{"compound": "β-V2O5", "system": "at T = 300 K", "lab value": "V2O5 (Pmmn): thermal conductivity = 4.4 W/(m K) (298 K)", "method": "r2SCAN+rVV10", "lattice thermal conductivity κL [W m-1 K-1]": 6.9, "lattice contribution to thermal conductivity in the isotopically pure limit [W m-1 K-1]": 6.9, "κ_lat (grain size 100 nm) [W m-1 K-1]": 5.1, "phononic thermal diffusivity [mm²/s]": 2.6, "volumetric heat capacity at constant volume [MJ/(m³ K)]": 2.65, "specific-heat-weighted anharmonic phonon linewidth in percent of frequency": 2.3}
{"compound": "FeCr2SeS3", "space_group": "Cm", "system": "at 600 K", "method": "r²SCAN", "median mean free path Λ of thermal energy carriers [nm]": 12, "median group velocity vg of the heat carriers [km s⁻¹]": 3.0, "median phonon scattering time for heat-carrying modes [ps]": 3.3}